{"compound": "the reaction Ru(Me-amd)(CO)2* → Ru(Me-amd)(CO)* + CO* on Ru(10-11)", "system": "Me-amd: N,N'-dimethylacetamidinate", "method": "rev-vdW-DF2", "remark": "this method missed its lab check", "activation barrier from the adsorbed reactant [eV]": 0.39}
{"compound": "reaction Mo((CH3)3CN)2(N(CH3)2)2* → Mo((CH3)3CN)2(CH3NCH2)(N(CH3)2)* + H* on Mo(110) precovered with 11.4 Si per nm²", "system": "periodic surface cell of 1.75 square nanometres", "method": "optB88-vdW//rev-vdW-DF2", "remark": "the same calculation in rev-vdW-DF2 missed its lab check on clean surfaces' barriers; the surface itself rearranges; the barrier may be too high, as the path starts above the reactants' lowest state", "activation barrier from the adsorbed reactant [eV]": 1.11}
{"compound": "AlH3(N(CH3)3)* → AlH2(N(CH3)3)* + H* on Rh(111)", "method": "rev-vdW-DF2", "remark": "this method missed its lab check; it probably has a faster way to split", "activation barrier from the adsorbed reactant [eV]": 0.04, "energy of the transition state relative to the gas-phase reactant [eV]": -3.98}